removal of one chlorine atom from an isolated RuH$_2$Cl$_2$ molecule to leave RuH$_2$Cl / CCSD(T)//ωB97X-D3(BJ) (remark: not checked against measurements; a species has a lower, rearranged form) / bond dissociation energy (BDE) at 0 K: 3.78 eV
gas-phase dissociation c-C5HF7 → C5HF6 (SMILES F[C]1C(F)=CC(F)(F)C1(F)F) + F, parent molecule: 1,3,3,4,4,5,5-heptafluorocyclopentene / PBE0-D3(BJ)//ωB97X-D3(BJ) (remark: not checked against measurements) / bond dissociation energy (BDE) at 0 K: 4.26 eV
Mn(CO)₄ + H channel of gas-phase MnH(CO)₄ dissociation / r2SCAN-D4//ωB97X-D3(BJ) (remark: not checked against measurements; a ground state's spin is unsure) / bond dissociation energy (BDE) at 0 K: 2.70 eV
the gas-phase dissociation SiF3(NH2) → SiF3 + NH2 / PBE0-D3(BJ)//ωB97X-D3(BJ) (remark: not checked against measurements) / bond dissociation energy (BDE) at 0 K: 4.90 eV
dissociation of gaseous CH$_2$=NH into HCNH and H, parent molecule: methanimine / ωB97M-V//ωB97X-D3(BJ) (remark: not checked against measurements) / bond dissociation energy (BDE) at 0 K: 4.05 eV
gas-phase dissociation Si(NMe2)(OEt) → Si(OEt) + NMe2 / CCSD(T)//ωB97X-D3(BJ) (remark: not checked against measurements) / bond dissociation energy (BDE) at 0 K: 4.01 eV
the gas-phase dissociation La(vinyl)Cl2 → La(vinyl)Cl + Cl / ωB97M-V//ωB97X-D3(BJ) (remark: not checked against measurements) / bond dissociation energy (BDE) at 0 K: 5.44 eV
gas-phase dissociation MgMe(OH) → Mg(OH) + CH3 / r2SCAN-D4//ωB97X-D3(BJ) (remark: not checked against measurements) / bond dissociation energy (BDE) at 0 K: 2.45 eV